Simulation summary

Within HISS, Fe1 Ir2 Ni8(100) in C2/m (slab thickness = 12.3 Å) is found to have a calculated band gap of 0.00 eV.
The (110) surface of PtAg3Zn4 in P4/mmm (8.2 Å film) was studied in HSE06, where its calculated band gap equals 0.00 eV.